Simulation summary

r²SCAN predicts that Sc2SiAs (Cmcm) has an imaginary part of the interband dielectric function at 0.5 eV of 20, an imaginary part of the interband dielectric function at 0.75 eV of 18, an imaginary part of the interband dielectric function at 1 eV of 16, an imaginary part of the interband dielectric function at 1.25 eV of 17, an imaginary part of the interband dielectric function at 1.5 eV of 17 and an imaginary part of the interband dielectric function at 2 eV of 13.
r²SCAN predicts that AuPd6Sb (P4/mmm) has an imaginary part of the interband dielectric function at 0.5 eV of 76, an imaginary part of the interband dielectric function at 0.75 eV of 66, an imaginary part of the interband dielectric function at 1 eV of 46, an imaginary part of the interband dielectric function at 1.25 eV of 32, an imaginary part of the interband dielectric function at 1.5 eV of 26 and an imaginary part of the interband dielectric function at 2 eV of 18.
r²SCAN gives Fe4VTi (F-43m) an imaginary part of the interband dielectric function at 3 eV of 16 and an imaginary part of the interband dielectric function at 5 eV of 7.7.
r²SCAN gives CoFe3 (P4/mmm) an imaginary part of the interband dielectric function at 0.5 eV of 29, an imaginary part of the interband dielectric function at 0.75 eV of 29, an imaginary part of the interband dielectric function at 1 eV of 21, an imaginary part of the interband dielectric function at 1.25 eV of 24, an imaginary part of the interband dielectric function at 1.5 eV of 22 and an imaginary part of the interband dielectric function at 2 eV of 18.
r²SCAN+rVV10 predicts that PtLa3Te2 (I4/mmm) has an imaginary part of the interband dielectric function at 3 eV of 6.5 and an imaginary part of the interband dielectric function at 5 eV of 9.9.
r²SCAN gives Zn4Mg8La (I4/mmm) an imaginary part of the interband dielectric function at 0.5 eV of 87, an imaginary part of the interband dielectric function at 0.75 eV of 64, an imaginary part of the interband dielectric function at 1 eV of 60, an imaginary part of the interband dielectric function at 1.25 eV of 56, an imaginary part of the interband dielectric function at 1.5 eV of 45 and an imaginary part of the interband dielectric function at 2 eV of 23.
r²SCAN predicts that Ni7B3 (P63mc) has an imaginary part of the interband dielectric function at 3 eV of 12 and an imaginary part of the interband dielectric function at 5 eV of 7.8.
r²SCAN gives CaRhPdGe2 (I-4m2) an imaginary part of the interband dielectric function at 0.5 eV of 61, an imaginary part of the interband dielectric function at 0.75 eV of 42, an imaginary part of the interband dielectric function at 1 eV of 29, an imaginary part of the interband dielectric function at 1.25 eV of 20, an imaginary part of the interband dielectric function at 1.5 eV of 17 and an imaginary part of the interband dielectric function at 2 eV of 12.
r²SCAN predicts that Cu2RhMg (F-43m) has an imaginary part of the interband dielectric function at 3 eV of 10 and an imaginary part of the interband dielectric function at 5 eV of 7.5.
r²SCAN gives Ag2ScYGe2 (P3m1) an imaginary part of the interband dielectric function at 3 eV of 14 and an imaginary part of the interband dielectric function at 5 eV of 8.8.
r²SCAN predicts that Co5Mn (Cmmm) has an imaginary part of the interband dielectric function at 0.5 eV of 60, an imaginary part of the interband dielectric function at 0.75 eV of 28, an imaginary part of the interband dielectric function at 1 eV of 20, an imaginary part of the interband dielectric function at 1.25 eV of 16, an imaginary part of the interband dielectric function at 1.5 eV of 15 and an imaginary part of the interband dielectric function at 2 eV of 21.
r²SCAN predicts that Au2ZnSn (P21/m) has an imaginary part of the interband dielectric function at 0.5 eV of 93, an imaginary part of the interband dielectric function at 0.75 eV of 70, an imaginary part of the interband dielectric function at 1 eV of 69, an imaginary part of the interband dielectric function at 1.25 eV of 48, an imaginary part of the interband dielectric function at 1.5 eV of 27 and an imaginary part of the interband dielectric function at 2 eV of 15.